Calculated properties

At the PBEsol level, Rh2IrSc (P4/mmm) shows a density of states within about 0.2 eV of the Fermi level of 0.949 states/eV per atom and a mean Fermi velocity of 4.051 10⁵ m/s.